crystal, space group, case, functional, result
Pt₂Ni₂GeSi₃, No. 6, -2% (010) biaxial strain, DFT-PBE, unit-cell parameter a 5.308 Å; lattice constant b 3.614 Å; c 5.822 Å; calculated density 9.879 g/cm3; avg. NN distance r_NN 2.345 Å; minimum first-shell coordination distance d_min of Si 2.266 Å
LaBiFe₂O₆, No. 146, -2% (0001) biaxial strain, DFT-PBE, unit-cell parameter a 5.506 Å; c 14.04 Å; calculated density 7.509 g/cm3; avg. NN distance r_NN 2.032 Å; minimum first-shell coordination distance d_min of Fe 1.926 Å; distance from Fe to its farthest first-shell neighbor 2.133 Å
Mg2CdZnO4, Pm, -, DFT-PBEsol, unit-cell parameter a 5.327 Å; lattice constant b 3.325 Å; c 5.817 Å; calculated density 4.681 g/cm3; avg. NN distance r_NN 1.991 Å; angle between the a and c axes of the conventional cell 90.41 deg
TaWO₄, No. 65, +2% (001) biaxial strain, DFT-PBE, unit-cell parameter a 7.195 Å; lattice constant b 7.240 Å; c 2.753 Å; calculated density 9.930 g/cm3; avg. NN distance r_NN 2.045 Å; minimum first-shell coordination distance d_min of Ta 2.070 Å